DFT results

With PBEsol on HSE06 geometries, we obtain for a F–Ca defect pair (F_O–Ca_Al) in sapphire (Al2O3) (charge +2, spin 1, about C1 symmetry, nucleus: Ca with 1 F at 2.10 Å and 5 O at 2.14 to 2.28 Å, part of the defect, 4.06 Å from the atom with the most spin) (remark: the isotropic part lacks core polarization) an A_iso(⁴³Ca) of -8.09 MHz and an anisotropic ⁴³Ca hyperfine constant b (A∥ = a + 2b) of 1.81 MHz. With ωB97M-V//ωB97X-D3(BJ), we obtain for the gas-phase oxidative addition Mo(EtCp)2 + H2O → MoH(EtCp)2(OH) (remark: this method missed its lab check on activation energies) a singlet TS enthalpy relative to isolated reactants (T = 298 K) of 58.6 kJ/mol. With PBEsol on r2SCAN geometries, we obtain for dissolved Bi in Rh (No. 225) (remark: the same calculation in r2SCAN missed its lab check on differences between solutes) an equilibrium Ea for diffusion via vacancies, from the ground-state site of 3.57 eV. With PBEsol, we obtain for a perfect crystal of fcc Cu (pulled normal to (221) at 0 K with the lateral lattice held and no shear, in its smallest cell, which allows no slip, tension positive) a normal stress under 30% tensile strain of 23.7 GPa and a normal stress under 33% tensile strain of 23.1 GPa. Calculations on the band of the Si-O stretch of OH bonded to Hf and Si (one mode per cell) at the reacting site before the step O-Hf(OMe)3* + H2O → O-Hf(OH)(OMe)2* + MeOH (earlier: Hf(OMe)4 monomer binds at O-H and loses OMe as MeOH) on Q³ α-cristobalite SiO2(101) surface (4.9 SiOH nm⁻²) (1.6 nm² cell) with rev-vdW-DF2 yield an average length of the bonds undergoing the stretching vibration of 1.679 Å. With HSE06 ΔSCF on r2SCAN geometries, we obtain for a Ga atom (with a share of the trapped electrons; neighbours O at 1.89, 1.90 and 1.90 Å; nearest metal Ga at 2.44 Å; 3.6 Å from the defect) at interstitial H (charge -1; as a hydroxyl; nearest metals Ga at 2.4 Å, Ga at 2.5 Å, Ga at 2.6 Å, Ga at 2.6 Å and Ga at 2.9 Å) in am-Ga2O3 (remark: not checked against measurements; a learned potential made the glass; metals trap two of the electrons; includes a lasting rearrangement of the glass; without the cell's charged background, about 0.2 eV higher per unit of positive charge) a ΔEB(Ga 2p) with respect to the pristine-film Ga average of -0.08 eV. With r2SCAN+rVV10, we obtain for a C atom (in C4H12N2Ti; bonded to 3 H and N; one of 4 alike) of the adsorbed product of the step O-H* + O-Ti(NMe2)3* → (O)2Ti(NMe2)2* + HNMe2 (earlier: Ti(NMe2)4 binds at O-H and loses NMe2 as HNMe2) on hydroxylated hexagonal La2O3(0001), with 10.0 OH per nm² (coverage 0.83 per nm²) (remark: one of several forms of this termination; the surface is metastable, as it has a lower form; the product may have lower forms) a smallest bond length d(C–H) of 1.09 Å, a maximum bond distance r_max(C–H) of 1.10 Å, a C–N bond length of 1.44 Å and a height above the topmost non-hydrogen atom of the adsorbate-free surface of 2.8 Å. Calculations on a bilayer of GaSe-type GaInS2 (S-In-Ga-S from the bottom) on HfSe2 with its upper layer shifted 5/6 of the cell's long diagonal from AbC CaaC stacking (sites lettered from the bottom, anions in capitals, strained to a common lattice, AbC AbbA is at 1/3) with r2SCAN+rVV10 (remark: not checked against measurements) yield an energy relative to AbC AbbA stacking of 47.72 meV per unit cell, a spacing of the atomic planes bounding the van der Waals gap of 3.469 Å and an electrostatic potential difference (vacuum above minus vacuum below) of 399.1 mV.